{"compound": "chalcopyrite LiInTe2", "space_group": "I-42d", "method": "r2SCAN with independent particles and HSE06's gap, at long wavelengths", "long-wave birefringence by independent particles": 0.013, "long-wave refractive index by independent particles": 2.54}
{"compound": "ordered GaSb0.125As0.875", "space_group": "F-43m, No. 216", "method": "r2SCAN with independent particles and G0W0's gap, at long wavelengths", "long-wave birefringence by independent particles": 0.000, "long-wave refractive index by independent particles": 3.34}